Computed values

At the r²SCAN level, a Zn atom (neighbours O at 1.87, 1.92, 1.94 and 2.46 Å; nearest metal Ga at 2.82 Å; 2.81 Å from the defect) at interstitial H (charge +1; as a hydroxyl; nearest metals Ga at 2.3 Å, Ga at 2.5 Å, Ga at 2.5 Å, Ga at 2.7 Å and Zn at 2.8 Å) in amorphous gallium zinc oxide with an atomic Ga:Zn ratio of 2:1 (remark: not checked against measurements; a learned potential made the glass; includes a lasting rearrangement of the glass; without the cell's charged background, about 0.2 eV higher per unit of positive charge; with the core hole its sign may differ) shows an initial-state Zn 1s binding-energy shift (relative to its element's mean in the defect-free film) of 0.76 eV and an initial-state Zn 1s binding-energy shift (relative to the same atom without the defect) of 0.62 eV.
At the r²SCAN level, a Zn atom (bonded to 4 O; 3.57 Å from the defect) at interstitial H (charge -1; as a hydroxyl; nearest metals Zn at 2.2 Å, Zn at 2.3 Å, Ga at 2.4 Å, Ga at 2.5 Å and Zn at 2.6 Å) in amorphous gallium zinc oxide with an atomic Ga:Zn ratio of 1:1 (remark: not checked against measurements; a learned potential made the glass; metals trap two of the electrons; includes a lasting rearrangement of the glass; without the cell's charged background, about 0.2 eV higher per unit of positive charge; with the core hole its sign may differ) shows an initial-state Zn 1s binding-energy shift (relative to its element's mean in the defect-free film) of 0.80 eV and an initial-state Zn 1s binding-energy shift (relative to the same atom without the defect) of 0.77 eV.